## short-circuited Rh/o-Hf0.5Zr0.5O2/Rh heterostructure (polar Pca2_1 phase, all layers (111)-oriented), 6 cation planes thick, ordered alloy, fcc Rh strained to fit the film, abrupt single-domain model, polarization counted from cubic fluorite, with 1 O added for each outermost cation at its top interface, polarized toward the top interface
PBEsol on r2SCAN+rVV10 geometries results
remark: not checked against measurements; includes any change in the interface's reconstruction
energy change from the stoichiometric interface (relative to O2 at 0 K, uncorrected): -1.80 eV per O added

## hexagonal Ta2AlC [P63/mmc, hexagonal], diffusion of interstitial iridium
optB86b-vdW on r2SCAN geometries results
remark: not checked against measurements
migration barrier (within the (001) plane): 0.47 eV
upper bound on the migration barrier (in all three dimensions): 9.82 eV
solution energy at the highest saddle (against bulk Ir): 1.00 eV

## fluorinated bixbyite Y2O3(111) surface (3.1 bridging F/nm²), C atom (in C5H7O2; bonded to H and 2 C) of reacted acetylacetone (enol) (split into C5H7O2 (on Y) and H (on O)), coverage 0.52 per nm²
r2SCAN ΔSCF on r2SCAN+rVV10 geometries results
remark: its lab check passed, but had no case like this; other products may be lower
core-level C 1s binding energy (from the vacuum level of the adsorbate-free surface, calibrated to one measured line): 289.11 eV

## reaction Ru(C6H6)(tmm)* → Ru(cyclo[CCHCHCHCHCH])(tmm)* + H* on Ru(0001) precovered with 3.1 tmm per nm², 1.59 nm² cell, tmm: trimethylenemethane
rev-vdW-DF2 results
remark: this method missed its lab check on clean surfaces' barriers; the barrier may be too high, as the path starts above the reactants' lowest state
activation barrier from the adsorbed reactant: 1.81 eV
energy of the transition state relative to the gas-phase reactant: 1.27 eV

## hydroxylated rutile SnO2(110) with 4.7 terminal OH and 4.7 bridging OH per nm², reaction O-H* + Ga(NMe2)3 → O-Ga(NMe2)2* + HNMe2 (first ligand exchange), 1.29 nm² cell
HSE06-D3(BJ)//r2SCAN+rVV10 results
remark: not checked against measurements; a structure isn't fully relaxed; charge probably enters the slab's conduction band, so it's sensitive to the k-mesh and method; sensitive to the slab's thickness
reaction energy (from the separated reactants to the separated products, at the best site found): -1.14 eV

## gaseous InF(NH2)2, name: diamidofluoroindium
binary-encounter-Bethe (BEB) theory on G0W0 levels//ωB97X-D3(BJ) results
remark: this method missed its lab check
peak total electron-impact ionization cross section: 10.9 Å²

## outdiffusion of atomic nitrogen at the nickel/silicon-terminated NiSi(010) surface, axes b < a < c, the most weakly bound atom of an adsorbed layer of 5.2 N atoms/nm² (3 per cell), with the others left on the surface, from its most stable site 2.15 to 4.3 Å deep to that up to 2.15 Å deep
r2SCAN+rVV10 on rescaled rev-vdW-DF2 geometries results
remark: not checked against measurements; not the effective barrier, as the route passes a lower minimum that would trap the atom
energy of the saddle point relative to the starting site (without zero-point energy): 1.25 eV

## (01-12) surface of α-AlF3 at its pentacoordinate site, reaction Al(tfac)* + 2 F* → Al vacancy + AlF2(tfac)(g) (tfac = trifluoroacetylacetonate) at a top Al atom (originally bonded to 5 F), 1.92 nm² cell
ωB97M-V//r2SCAN+rVV10 results
remark: not checked against measurements
desorption energy of the etch product: 5.89 eV